trigonal SrNi2F6 (space group P-31m, no. 162) | r2SCAN+rVV10 | net spin moment 0.44 Bohr magnetons per atom
rhombohedral Mn5Rh7Te2 (space group R-3m, no. 166) | DFT-PBE | volumetric mass density 9.80 g/cm^3 | energy above the convex hull of competing phases 120 meV atom⁻¹ | E_coh per atom 4.75 eV/atom | Fermi-level density of states 0.75 per eV per atom
trigonal BC4N (space group P3m1, no. 156) | r2SCANh | volume per atom 5.7 Å³/atom
La2MgAl (space group Fm-3m) | DFT-r2SCAN | net spin moment 0.00 Bohr magnetons per atom
triclinic ordered WTe1.5Se0.5 (space group P-1, no. 2) | r2SCAN+rVV10 | volumetric mass density 9.05 g/cm^3 | energy above the convex hull of competing phases 12 meV atom⁻¹ | E_coh per atom 4.73 eV/atom | Fermi-level density of states 0.17 per eV per atom
orthorhombic lutetium oxide (space group Pnma, no. 62) | DFT-HSE06 | computed bandgap energy 5.68 eV; vs observed: Lu2O3 (cubic, Ia-3): band gap = 5.8 eV
monoclinic rhodium(III) iodide (space group C2/m, no. 12), treated as non-magnetic | r2SCAN+rVV10 | volume per atom 32.5 Å³/atom
monoclinic Cs2BiInI6 (space group C2/m, no. 12) | DFT-r2SCAN | net spin moment 0.00 Bohr magnetons per atom